1. rutile TiO2 supercell (8 formula units) containing 1 oxygen vacancy and 2 Y substituting for Ti, lowest-energy configuration found, (101) film coherently strained to SnO2, space group P1, ideal rutile axes: PBEsol (remark: not checked against measurements) lattice parameter along the a axis 4.793 Å, cell parameter along the b axis 4.779 Å, c-axis lattice constant 3.120 Å, cell volume divided by the number of formula units 35.52 Å³, maximum deviation of the cell angles from 90° 6.3 deg
2. gas-phase reaction Sr(thd)2 → Sr(thd) + thd, thd: 2,2,6,6-tetramethyl-3,5-heptanedionato: a collision-limit estimate on ωB97M-V//PBE0-D3(BJ) (remark: not checked against measurements) log10 of the upper limit to the high-pressure-limit rate constant (s⁻¹) at 200 °C -34.0, log10 of the upper limit to the high-pressure-limit rate constant (s⁻¹) at 300 °C -24.3, log10 of the upper limit to the high-pressure-limit rate constant (s⁻¹) at 400 °C -17.4
3. amorphous Si-O-C network in which 9% of the atoms are C and none are H (model stoichiometry Si42C10O64), reaction Si-O + H2O → Si-OH + H-O of one molecule with one Si-O bond, attack on the Si of an SiO4 unit at one 1.67 Å bond chosen for a low saddle point, leaving O shared by 2 Si with a bridging angle of 133°: r2SCAN+rVV10 (remark: the glass is a bond-switching model; other bonds change too) ZPE(pre-reaction complex) − ZPE(free molecule) − ZPE(empty glass) 0.12 eV
4. gas-phase dissociation AlMeEt → AlEt + CH3: B2GP-PLYP-D3(BJ)//ωB97X-D3(BJ) (remark: not checked against measurements) D_0 1.89 eV